DFT results

According to CHGNet 0.3.0 (machine-learned potential), double perovskite Ba2MoNiO6 (space group Fm-3m) (remark: not the ground state) has a polycrystalline shear modulus in the Voigt-Reuss-Hill approximation of 42.43 GPa, an E$_{Hill}$ of 113.4 GPa, an elastic constant C$_{11}$ of 154.0 GPa, an elastic constant C$_{12}$ of 95.63 GPa, an elastic constant C$_{44}$ of 54.53 GPa and a Voigt-Reuss-Hill Poisson ratio ν$_{VRH}$ of 0.336.

According to hybrid DFT (HSE06), Pb$_2$AgPdCa (space group I-4m2) has a density of states N(E) averaged over approximately E$_F$ ± 0.2 eV of 0.386 states/eV per atom.

According to HISS, IrPdCoFe$_3$ (space group P3m1) has a density of states N(E) averaged over approximately E$_F$ ± 0.2 eV of 0.275 states/eV per atom, a spin polarization near the Fermi level of -30.56 % and a maximum local spin moment of 3.478 μB.

At the DFT-PBEsol level, CuCo (space group Pm-3m) shows a density of states N(E) averaged over approximately E$_F$ ± 0.2 eV of 0.857 states/eV per atom, a Fermi-surface average of v$_F$ of 3.309 10⁵ m/s, a spin polarization near the Fermi level of -66.97 %, an elastic constant C$_{11}$ of 196.7 GPa, an elastic constant C$_{12}$ of 200.6 GPa and an elastic constant C$_{44}$ of 170.8 GPa.

According to WC, NbLaO$_4$ (space group I4$_1$/amd) has a formation energy from the elements of -3.2 eV/atom.

At the DFT (r2SCAN) level, Cd2Pb (space group Fm-3m) (remark: without LO-TO splitting) shows a maximum zone-center phonon frequency (no LO-TO splitting) of 88 cm-1.

At the HSE06+D3(BJ) level, Nb$_5$O$_2$ (space group I4/mmm) shows an elastic constant C$_{33}$ of 450.7 GPa, an elastic constant C$_{44}$ of 45.33 GPa and a Voigt-Reuss-Hill Poisson ratio ν$_{VRH}$ of 0.355.

At the DFT-PBEsol level, CrNa$_6$S$_4$ (space group P6$_3$mc) (NSP calculation) shows an average volume per atom of 22 Å^3/atom.

At the hybrid DFT (HSE06) level, IrCo$_3$TaNb (space group R3m) shows a density of states N(E) averaged over approximately E$_F$ ± 0.2 eV of 0.443 states/eV per atom, a spin polarization near the Fermi level of -10.73 % and a maximum local spin moment of 2.096 μB.

According to DD-r2SCANH, Ag$_2$O (space group Fd-3m) has a theoretical band-gap energy of 4.0 eV. Experimentally, Ag2O (Pn-3m) has a band gap of 1.4 eV.

At the DFT-PBEsol level, Ti$_4$N$_2$O$_5$ (space group I4cm) shows a harmonic mean of the directional hole effective masses of 0.713 m0, a polycrystalline shear modulus in the Voigt-Reuss-Hill approximation of 114.6 GPa, an E$_{Hill}$ of 295.6 GPa, an elastic constant C$_{11}$ of 456.3 GPa and an elastic constant C$_{12}$ of 138.1 GPa.

According to hybrid DFT (HSE06), SnAgPd$_2$ (space group P4/mmm) (at the lattice parameters of Pd$_2$CuSn) has an elastic Debye temperature θ$_D$ of 299.5 K.

At the SevenNet-l3i5 (machine-learned potential) level, Pd$_6$Mg$_2$B (space group Fm-3m) shows an average volume per atom of 15 Å^3/atom.

According to r2SCAN+rVV10, Mo$_5$Zr (space group Cmmm) has an average volume per atom of 16 Å^3/atom.

According to DFT-PBEsol, Si$_2$SnGe (space group C2/m) (remark: doubtful: a label or description may not fit the structure that was computed) has a formation energy from the elements of 0.6 eV/atom.

At the DFT-PBEsol level, TaMoTiC$_3$ (space group P3m1) (P = 4 GPa) shows a theoretical band-gap energy of 0.0 eV.